Computed values

We ran r2SCAN on a carbon–titanium defect pair (C_{N}–Ti_{Al}) in AlN (charge -1, Cs symmetry, atom: the defect's C, with 3 Al and 1 Ti as neighbours) and found that its Einstein frequency along the stiffest axis (all other atoms fixed) is 772 cm⁻¹, its ν̃_E (intermediate-stiffness axis, all other atoms fixed) is 754 cm⁻¹ and its lowest vibrational wavenumber from the single-atom partial Hessian (all other atoms frozen) is 698 cm⁻¹.
We ran PBEsol at r²SCAN's lattice on Al on Zr's site in monoclinic ZrO2 (P21/c) (charge -1, C1 symmetry, atom: the defect's Al, with 6 O as neighbours) and found that its Einstein frequency along the stiffest axis (all other atoms fixed) is 381 cm⁻¹.
We ran PBEsol at r²SCAN's lattice on a sulfur–vacancy defect pair (S_{C}–v_{Si}) in 4H-SiC (4H polytype, charge -1, C1 but nearly Cs symmetry, atom: the defect's S, with 3 Si as neighbours) and found that its Einstein frequency along the stiffest axis (all other atoms fixed) is 378 cm⁻¹.
We ran RPBE at r²SCAN's lattice on a fluorine–nitrogen defect pair (F_{O}–N_{O}) in anatase TiO2 (#141) (charge 0, Cs symmetry, atom: the defect's N, with 3 Ti as neighbours) and found that its Einstein frequency along the stiffest axis (all other atoms fixed) is 750 cm⁻¹.
When a carbon–carbon defect pair (C_{As}–C_{As}) in CuAu-I ordered In0.5Ga0.5As (#115) (In and Ga in alternate (001) planes (the real alloy is mostly random), charge +2, C1 symmetry, atom: the other of the defect's two C, with 1 C and 1 Ga as neighbours) is calculated with r2SCAN, the Einstein frequency along the stiffest axis (all other atoms fixed) is 1389 cm⁻¹, the ν̃_E (intermediate-stiffness axis, all other atoms fixed) is 271 cm⁻¹ and the lowest vibrational wavenumber from the single-atom partial Hessian (all other atoms frozen) is 235 cm⁻¹.
We ran r2SCAN on a lithium–vacancy defect pair (Li_{Zn}–v_{Zn}) in ZnSe (charge -1, Cs symmetry, atom: the defect's Li, with 3 Se as neighbours) and found that its Einstein frequency along the stiffest axis (all other atoms fixed) is 406 cm⁻¹, its ν̃_E (intermediate-stiffness axis, all other atoms fixed) is 352 cm⁻¹ and its lowest vibrational wavenumber from the single-atom partial Hessian (all other atoms frozen) is 198 cm⁻¹.
We ran r2SCAN on an aluminum–oxygen defect pair (Al_{Ge}–O_{i}) in Ge (at the measured lattice, charge -1, Cs symmetry, atom: the defect's Al, with 1 O and 3 Ge as neighbours) and found that its Einstein frequency along the stiffest axis (all other atoms fixed) is 536 cm⁻¹, its ν̃_E (intermediate-stiffness axis, all other atoms fixed) is 347 cm⁻¹ and its lowest vibrational wavenumber from the single-atom partial Hessian (all other atoms frozen) is 346 cm⁻¹.
We ran HSE06 at r²SCAN's lattice on a nitrogen–silicon defect pair (N_{O}–Si_{Al}) in alpha-Al2O3 (charge +1, C1 symmetry, atom: the defect's N, with 1 Si and 3 Al as neighbours) and found that its Einstein frequency along the stiffest axis (all other atoms fixed) is 730 cm⁻¹.
We ran r2SCAN on an iron–beryllium defect pair (Fe_{Ga}–Be_{i}) in GaN (charge +2, Cs symmetry, atom: the defect's Be, with 3 N and 6 Ga as neighbours) and found that its Einstein frequency along the stiffest axis (all other atoms fixed) is 749 cm⁻¹, its ν̃_E (intermediate-stiffness axis, all other atoms fixed) is 720 cm⁻¹ and its lowest vibrational wavenumber from the single-atom partial Hessian (all other atoms frozen) is 498 cm⁻¹.